DFT results

| Compound | Space group | Method | Result |
|---|---|---|---|
| Au4InSn12 | Im-3 | r2SCAN meta-GGA | states at the Fermi level per eV per atom of its element (Au 5d) 0.037; states at the Fermi level per eV per atom of its element (In 5s) 0.064; states at the Fermi level per eV per atom of its element (In 5p) 0.14; states at the Fermi level per eV per atom of its element (Sn 5s) 0.040; states at the Fermi level per eV per atom of its element (Sn 5p) 0.51 |
| Ca2Pd3Bi5 | Cmc21 | r2SCAN+rVV10 | states at the Fermi level per eV per atom of its element (Ca 3d) 0.21; states at the Fermi level per eV per atom of its element (Pd 4d) 0.19; states at the Fermi level per eV per atom of its element (Bi 6s) 0.045; states at the Fermi level per eV per atom of its element (Bi 6p) 0.40 |
| Ti3Ta2B6 | Cmmm | r2SCAN meta-GGA | states at the Fermi level per eV per atom of its element (Ti 3d) 0.63; states at the Fermi level per eV per atom of its element (Ta 5d) 0.46; states at the Fermi level per eV per atom of its element (B 2p) 0.065 |
| SrNi2In | Pmma | r2SCAN meta-GGA | states at the Fermi level per eV per atom of its element (Sr 4d) 0.37; states at the Fermi level per eV per atom of its element (Ni 3d) 0.86; states at the Fermi level per eV per atom of its element (In 5s) 0.044; states at the Fermi level per eV per atom of its element (In 5p) 0.57 |
| Ba3AgAu2 | Cmmm | r2SCAN meta-GGA | states at the Fermi level per eV per atom of its element (Ba 5d) 1.14; states at the Fermi level per eV per atom of its element (Ag 4d) 0.036; states at the Fermi level per eV per atom of its element (Au 5d) 0.057 |
| Ca2SnSbN | P4/mmm | r2SCAN meta-GGA | states at the Fermi level per eV per atom of its element (Ca 3d) 0.095; states at the Fermi level per eV per atom of its element (Sn 5s) 0.065; states at the Fermi level per eV per atom of its element (Sn 5p) 0.41; states at the Fermi level per eV per atom of its element (Sb 5s) 0.050; states at the Fermi level per eV per atom of its element (Sb 5p) 0.081; states at the Fermi level per eV per atom of its element (N 2p) 0.21 |
| ZrTi3In3 | P63/m | r2SCAN meta-GGA | states at the Fermi level per eV per atom of its element (Zr 4d) 0.99; states at the Fermi level per eV per atom of its element (Ti 3d) 0.87; states at the Fermi level per eV per atom of its element (In 5s) 0.012; states at the Fermi level per eV per atom of its element (In 5p) 0.18 |
| Ca3Ag3Sn | C2/m | r2SCAN meta-GGA | states at the Fermi level per eV per atom of its element (Ca 3d) 0.41; states at the Fermi level per eV per atom of its element (Ag 4d) 0.042; states at the Fermi level per eV per atom of its element (Sn 5s) 0.030; states at the Fermi level per eV per atom of its element (Sn 5p) 0.81 |
| Ba2Au3In | Fmmm | r2SCAN meta-GGA | states at the Fermi level per eV per atom of its element (Ba 5d) 0.66; states at the Fermi level per eV per atom of its element (Au 5d) 0.072; states at the Fermi level per eV per atom of its element (In 5s) 0.057; states at the Fermi level per eV per atom of its element (In 5p) 1.45 |
| Li2MnTiSe4 | P2/m | r2SCAN meta-GGA | states at the Fermi level per eV per atom of its element (Mn 3d) 0.18; states at the Fermi level per eV per atom of its element (Ti 3d) 0.40; states at the Fermi level per eV per atom of its element (Se 4p) 0.15 |
| NiIr6Ga5 | Immm | r2SCAN meta-GGA | states at the Fermi level per eV per atom of its element (Ni 3d) 1.38; states at the Fermi level per eV per atom of its element (Ir 5d) 0.32; states at the Fermi level per eV per atom of its element (Ga 4s) 0.013; states at the Fermi level per eV per atom of its element (Ga 4p) 0.045 |
| Ca3SbO6 | R-3 | r2SCAN meta-GGA | states at the Fermi level per eV per atom of its element (Ca 3d) 0.077; states at the Fermi level per eV per atom of its element (Sb 5s) 0.001; states at the Fermi level per eV per atom of its element (Sb 5p) 0.004; states at the Fermi level per eV per atom of its element (O 2p) 1.08 |